| crystal | case | theory | remark | result |
|---|---|---|---|---|
| HCOOH* dissociation to CHOH* + O* on PF3/Mo(110) with 3.6 PF3 species/nm² | 1.12 nm² of surface per periodic cell | RPBE//rev-vdW-DF2 | - | Ea from the adsorbed reactant 0.29 eV; reverse activation barrier from the separately adsorbed products 1.72 eV; coverage-induced shift of the transition-state energy from its clean-surface value, both relative to the gas phase -0.10 eV |
| reaction Ni(Me-amd)2* → Ni(CH3NC(CH3)NCH2)(Me-amd)* + H* on Al/Ni-terminated NiAl(110) precovered with 21.9 Ni per nm² | 1.64 nm² cell, Me-amd: N,N'-dimethylacetamidinate | optB88-vdW//rev-vdW-DF2 | the same calculation in rev-vdW-DF2 missed its lab check on clean surfaces' barriers; the surface itself rearranges; the program warned about an electronic state | Ea from the adsorbed reactant 0.71 eV |
| HCOOH* dissociation to CHOH* + O* on PF3/Ru(0001) with 2.9 PF3 species/nm² | 1.02 nm² of surface per periodic cell | optB88-vdW//rev-vdW-DF2 | the same calculation in rev-vdW-DF2 missed its lab check on clean surfaces' barriers | Ea from the adsorbed reactant 0.82 eV; coverage-induced shift of the transition-state energy from its clean-surface value, both relative to the gas phase 0.04 eV |
| RhH(PF3)4(ads) → Rh(PF3)4(ads) + H(ads) on Rh(111) at an O precoverage of 7.6 nm⁻² | 1.57 nm² of surface per periodic cell | RPBE//rev-vdW-DF2 | an adsorbed state may be short-lived; it may split as it lands; the layer has a lower arrangement that the search missed; the search may have missed a lower arrangement of the layer; the reactant is unbound in this method, so this means little | Ea from the adsorbed reactant 1.64 eV |
| decomposition of Al(CH3)ClI* to AlClI* + CH3* on D0₂₃-structured (I4/mmm) ZrAl3(110) with Al termination | - | optB88-vdW//rev-vdW-DF2 | the same calculation in rev-vdW-DF2 missed its lab check | Ea from the adsorbed reactant 0.27 eV; transition-state energy referenced to the vapour-phase reactant -1.73 eV |
| the reaction Hf(CH3O)(MeCp)* → Hf(CH3O)* + (MeCp)* on Hf/N-terminated HfN(100) | - | optB88-vdW//rev-vdW-DF2 | the same calculation in rev-vdW-DF2 missed its lab check | Ea from the adsorbed reactant 1.94 eV |
| reaction Al(dmap)I2* → AlI2* + dmap* on Al/Cu-terminated η2-CuAl(001) (axes b < c < a) | dmap: 1-dimethylamino-2-propoxide | r2SCAN+rVV10//rev-vdW-DF2 | the same calculation in rev-vdW-DF2 missed its lab check | Ea from the adsorbed reactant 0.99 eV; transition-state energy referenced to the vapour-phase reactant -1.60 eV |
| SiH2N(CH3)2(a) → SiHN(CH3)2(a) + H(a) on Ti5Si3(0001)-Si/Ti | - | RPBE//rev-vdW-DF2 | the program warned about an electronic state | Ea from the adsorbed reactant 0.56 eV |
| the reaction cyclo[CH2CH2CH2CH2CH2CH2]* → cyclo[CH2CH2CH2CH2CH2CH]* + H* on Si/Ti-terminated C54-TiSi2(131) (axes a < b < c) | - | RPBE//rev-vdW-DF2 | - | Ea from the adsorbed reactant 1.20 eV; transition-state energy referenced to the vapour-phase reactant 1.25 eV |
| SiH2I2* → SiHI2* + H* elementary reaction on Si-terminated CoSi2 ((111) facet) with 3.4 ethylcyclopentadienyl groups per nm² preadsorbed | 1.49 nm² of surface per periodic cell | rev-vdW-DF2 | this method missed its lab check on clean surfaces' barriers; the layer has a lower arrangement that the search missed; the barrier may be too low, as DFT didn't follow the whole path | Ea from the adsorbed reactant 1.70 eV; transition-state energy referenced to the vapour-phase reactant 1.21 eV |
| dissociation of adsorbed NbCl5 into NbCl4* and Cl* on Si-terminated NbSi2(10-12) bearing 6.5 CH3 per nm² | 1.53 nm² of surface per periodic cell | rev-vdW-DF2 | this method missed its lab check on clean surfaces' barriers; the surface itself rearranges; includes a transfer of charge that depends on the cell, and is probably overstated; the layer rearranges into a higher form than its reference, and a lower one may exist; may include a further rebuilding of the surface; getting through the layer probably has a higher barrier | Ea from the adsorbed reactant 1.02 eV |
| formation of cyclo[CCCHCHCH]* and H* from cyclo[CCHCHCHCH]* on the Sc/Si-terminated ScSi(010) slab (bulk axes c < a < b) | - | optB88-vdW//rev-vdW-DF2 | the same calculation in rev-vdW-DF2 missed its lab check | Ea from the adsorbed reactant 1.26 eV |
| elementary step SiCl2* → SiCl* + Cl* on the Si termination of Mo3Si(110) at 8.9 nm⁻² C precoverage | 1.35 nm² of surface per periodic cell | RPBE//rev-vdW-DF2 | the surface itself rearranges; an adsorbed state may be short-lived; the saddle has no imaginary mode on a rigid slab; may include a further rebuilding of the surface | Ea from the adsorbed reactant 0.31 eV |
| reaction HI* → H* + I* on Ir(111) precovered with 1.9 hfac per nm² | 1.61 nm² cell, hfac: hexafluoroacetylacetonate | rev-vdW-DF2 | this method missed its lab check on clean surfaces' barriers; the saddle is mainly another motion than the bond's breaking | Ea from the adsorbed reactant 0.06 eV; reverse activation barrier from the separately adsorbed products 1.65 eV |
| dissociation of adsorbed CH3CH2CH2 into CH3CHCH2* and H* on Si-terminated Mo5Si3(110) | - | rev-vdW-DF2 | this method missed its lab check | Ea from the adsorbed reactant 1.11 eV |
| the reaction CH2CNHCH2* → CH2CNHCH* + H* on Ni(111) | - | optB88-vdW//rev-vdW-DF2 | the same calculation in rev-vdW-DF2 missed its lab check | Ea from the adsorbed reactant 0.62 eV |
| SiI3N(CH3)2* → N(CH3)2* + SiI3* on hex. MoSi2(10-11) (Si-term.) | - | rev-vdW-DF2 | this method missed its lab check | Ea from the adsorbed reactant 1.21 eV; transition-state energy referenced to the vapour-phase reactant 0.35 eV |
| reaction SiH2SiH2* → 2 SiH2* on Ni-terminated δ-Ni2Si(100) (axes b < a < c) precovered with 13.4 Si per nm² | 1.05 nm² of surface per periodic cell | optB88-vdW//rev-vdW-DF2 | the same calculation in rev-vdW-DF2 missed its lab check on clean surfaces' barriers; the surface itself rearranges; the barrier may be too high, as the path starts above the reactants' lowest state; the saddle has no imaginary mode on a rigid slab | Ea from the adsorbed reactant 1.00 eV |
| *Si(CH3)(OC(CH3)(CHC(CH3)(O))) → *SiOC(CH3)(CHC(CH3)(O)) + *CH3 step on platinum (111) | - | rev-vdW-DF2 | this method missed its lab check; the barrier may be too low, as DFT didn't follow the whole path | Ea from the adsorbed reactant 1.34 eV |
| the reaction cyclo[C(CH3)N(CH3)SiHN(CH3)]* → SiHN(C(CH3)(NCH3))(CH3)* on Ni/Si-terminated NiSi(010) (axes b < a < c) | - | r2SCAN+rVV10//rev-vdW-DF2 | the same calculation in rev-vdW-DF2 missed its lab check | Ea from the adsorbed reactant 0.08 eV |
| step SiHCl3* → SiCl3* + H* on Si-precovered CsCl-type RuSi(110) (Ru/Si termination, 14.4 Si nm⁻²) | 0.97 nm² of surface per periodic cell | rev-vdW-DF2 | this method missed its lab check on clean surfaces' barriers | Ea from the adsorbed reactant 0.77 eV; transition-state energy referenced to the vapour-phase reactant 0.36 eV |
| the reaction HfBr2* → HfBr* + Br* on Si-terminated HfSi(210) (axes b < c < a) | - | RPBE//rev-vdW-DF2 | - | Ea from the adsorbed reactant 1.18 eV |
| reaction Al(CH3CH(CH2)CH3)2(dmap)* → Al(CH3CH(CH2)CH3)(dmap)* + CH3CH(CH2)CH3* on Al/Cu-terminated θ-CuAl2(101) | dmap: 1-dimethylamino-2-propoxide | r2SCAN+rVV10//rev-vdW-DF2 | the same calculation in rev-vdW-DF2 missed its lab check | Ea from the adsorbed reactant 0.83 eV; transition-state energy referenced to the vapour-phase reactant -1.07 eV |
| Si3H8* ⟶ SiH3SiHSiH3* + H* on a 8.9 nm⁻² Cl-precovered, Si-terminated IrSi(011) surface (b < a < c) | 1.57 nm² of surface per periodic cell | rev-vdW-DF2 | this method missed its lab check on clean surfaces' barriers | Ea from the adsorbed reactant 0.64 eV |